[B3LYP-D4/C-PCM with no outer waters] aqueous [Hf(C2H3O2)2(H2O)4]²⁺ ion, dodecahedral, singlet, ligand bound by 4 carboxyl O; ligand, in any protonation state: acetate: d_min(Hf–O_carboxyl) = 2.209 Å, maximum Hf–O(carboxyl) bond distance = 2.237 Å, distance from Hf to the nearest coordinated water oxygen = 2.194 Å, max. hafnium–water bond length r(Hf–Ow) = 2.239 Å